formula	space group	system	method	remark	result
second transition state in the aqueous cleavage of the Si-As bond of SiH2(OH)-AsH2 (a cluster model of arsenic-doped silicon) by F⁻ with NH4⁺	-	3 further explicit waters, etchant at 1 mol/L, its parts already together, associative path; at this point: Si-As breaks	B3LYP-D4/C-PCM	-	d(Si–As) for the bond to the leaving group 3.111 Å; imaginary frequency magnitude 60 cm^-1
(0001)-oriented Bi2Se3 surface	R-3m, rhombohedral	tetradymite-type, 19.6 Å slab, relaxed 1×1 in-plane cell, cleaved between planes 2.80 Å apart, symmetric Se termination	r2SCAN+rVV10	may be a surface state	ionization energy from the highest occupied level 5.90 eV
Si(100)-(2×1), with one H on each dimer atom	-	etch step (*Si)2(*SiH)Si• + Cl2(g) → (*Si)2(*SiH)SiCl + Cl(g) (the dangling bond taking Cl from Cl2), 1.18 nm² cell	r2SCAN+rVV10	not checked against measurements; other bonds change too	E_des of the gaseous product 1.89 eV
4H-SiC(000-1):H (1 H per top C)	-	etch step H2O2(g) → H2O (near the surface, with no covalent bond to it) + O (on the site's neighbour Si and a further C), with the surface's Si-C parted (the first reaction of H2O2 near the C-Si back bond of (*Si)3CH), simulation cell of 0.98 nm²	RPBE//r2SCAN+rVV10	not checked against measurements; on the hexagonally stacked one of this polytype's two terraces	reactant adsorption energy (negative if bound) 0.11 eV; ΔE (separated reactants → product) -1.31 eV
tetragonal SrTiO3	I4/mcm	Al on Ti's site next to Mg on Ti's site, charge -1, atom: Mg with 5 O at 1.97 to 2.02 Å, part of the defect	HSE06 ΔSCF on r2SCAN geometries	such values missed their lab check, which had only other elements; the frozen core may make Mg's shifts 10 to 20% too large	Mg 2p binding energy minus that of magnesium substituting for titanium in charge state -2 0.48 eV
a-In–Ga–Zn–O with cation ratio In:Ga:Zn = 2:3:1	-	O atom (neighbours Ga at 1.83 Å (which has 5 O), Zn at 2.09 Å (5 O), In at 2.10 Å (6 O)), defect-free, melt-quenched sample 5, broadened by 1 eV, energy scale aligned to the experimental peak of ZnO	r2SCAN with half a core hole	not checked against measurements; a learned potential made the glass	O K-edge absorption cross section at the 1st of 3 peaks 1.12 Mb; O K-edge XAS peak cross-section (peak 2 of 3) 0.71 Mb; O K-edge absorption cross section at the 3rd of 3 peaks 0.71 Mb
α-AlF3(11-20)	-	ligand transfer F* + BCl3 → Cl* + BFCl2, which hands Cl to a top Al atom (originally bonded to 5 F), 1.39 nm² cell	RPBE//r2SCAN+rVV10	r2SCAN+rVV10 missed its lab check on barriers; a lower path may exist	activation barrier relative to the adsorbed state 0.32 eV; ETS − E_separated reactants 0.25 eV; reverse activation barrier relative to the adsorbed products 0.05 eV; overall energy barrier, desorption included (largest energy rise from any state to any later state) 0.32 eV
amorphous SiO2 with a surface OH density of 4.1 nm⁻²	-	band of the bend of OH bonded to Si (mixed with the motion of the slab's own bonds; the higher in wavenumber of 2 such; one mode per cell) at the reacting site before the step O-H* + Si(nPr)Cl3 → O-Si(nPr)Cl2* + HCl, in-plane cell area of 1.5 nm²	rev-vdW-DF2	such values missed their lab check in r2SCAN+rVV10; one small patch, and a learned potential made the glass; less sure, as it couples to atoms that were held	wave number (harmonic) 852 cm^-1
alpha-WB	-	-	PBEsol	not checked against measurements	resistivity–mean free path product for transport along a, constant-λ approximation 9.21 ×10⁻¹⁶ Ω m²; ρ₀λ product along c (constant mean free path approximation) 13.9 ×10⁻¹⁶ Ω m²; direction-averaged ρ₀λ product (constant mean free path approximation) 10.4 ×10⁻¹⁶ Ω m²
bond-breaking step (CH3)2NNH2* → N(CH3)2* + NH2* on Ru(0001) with a pre-adsorbed (Cp) layer of 1.9 nm⁻²	-	in-plane cell area 1.59 nm²	rev-vdW-DF2	this method missed its lab check on clean surfaces' barriers; any barrier to entering the layer is left out	ETS relative to the gas-phase reactant -0.91 eV
baddeleyite-type HfO2	-	La_Hf–Cu_i, charge +1, spin 1/2, about C1 symmetry, nucleus: Cu with 4 O at 1.91 to 1.92 Å and 2 Hf at 2.56 Å, part of the defect and with the most spin	HSE06	not checked against measurements	⁶³Cu quadrupole coupling constant CQ 16.6 MHz; ηQ 0.46
bare GaAs(110)	-	etch step *Ga + *AsH2 + HCl(g) → *Ga-Cl + AsH3(g) (HCl turning AsH2 into AsH3; once the site has reacted with 2 HCl), 1.35 nm² cell	r2SCAN+rVV10	not checked against measurements; a better way to the gas may need less; a lower path may exist	overall activation energy (maximum energy rise from any state to any later state, desorption included) 1.19 eV
hydroxylated Al2O3(0001) of the α phase, with 15.3 bridging OH groups per nm²	-	reaction O-H* + O-Ti(OH)3* → (O)2Ti(OH)2* + H2O (condensation; following O-H* + TiCl4 → O-TiCl3* + HCl and then O-TiCl3* + H2O → O-TiCl2(OH)* + HCl and then O-TiCl2(OH)* + H2O → O-TiCl(OH)2* + HCl and then O-TiCl(OH)2* + H2O → O-Ti(OH)3* + HCl; the grafted Ti is bonded to one O and two OH of the surface), in-plane supercell area of 1.37 nm²	transition-state theory on RPBE//r2SCAN+rVV10	not checked against measurements	lg(k/s⁻¹) for passage through the transition state at 100 °C 5.7; lg(k/s⁻¹) for passage through the transition state at 200 °C 7.2; lg(k/s⁻¹) for passage through the transition state at 300 °C 8.2; lg(k/s⁻¹) for passage through the transition state at 400 °C 8.9
pristine (10-10) surface of wurtzite ZnO	-	ordered monolayer of the amine C4H11N (R-NH2 → RNH2*, R = butyl), coverage 2.98 molecules nm⁻², 1 per surface cell	r2SCAN+rVV10 on rev-vdW-DF2 geometries	this kind of calculation missed its lab check; such changes were mostly too negative	work function change upon coating (vacuum level shift, no band bending) -2.05 eV
interstitially incorporated Ru in amorphous TiSi2O6	-	net charge +2, Fermi energy at midgap, cell average over ground-state sites	DD-PBE0 on r2SCAN geometries	not checked against measurements; a learned potential made the glass	insertion energy relative to an isolated Ru atom -3.71 eV
rhombohedral (R3m) InGaZnO4 in which 6.25% of the In is replaced by Nb ([Nb] = 7.7×10²⁰ cm⁻³)	-	separate Ga and Zn layers, neutral dopants (periodic supercell), pristine r2SCAN lattice, site symmetry 3m, spin-orbit coupling excluded	LAK on r2SCAN geometries	not checked against measurements; another form is close in energy, and other methods may prefer it	v_doped/v_undoped (band velocity at the Fermi surface, supercell folding corrected) 0.97; spectral weight retained by the unfolded band at EF 95 %; proportion of the band's wavefunction weight on Nb sites at E = EF 2.8 %; site-projected band weight at the Fermi surface (replaced atom, before doping) 1.8 %